Q: What does PBE give for scheelite-type potassium tetraoxoruthenate(VII)?
A: The formation energy is -1.17 eV/atom.

Q: What does LDA give for WVO5 (I4mm, no. 107) (remark: doubtful: it includes the strain energy of another functional's geometry)?
A: The formation energy is -2.43 eV/atom.

Task: estimate the PBEsol result for In3GaNAs3 (Pmm2).
Answer: density 5.856 g/cm³, mean distance to the nearest neighbour 2.415 Å, lattice constant a 4.040 Å, lattice constant b 4.044 Å, lattice constant c 11.33 Å and mean distance from the N site to its 4 nearest neighbours 2.270 Å

Q: What does PBEsol give for MoZrN2 (P-3m1, no. 164) (remark: doubtful)?
A: The mean Fermi velocity is 3.338 10⁵ m/s.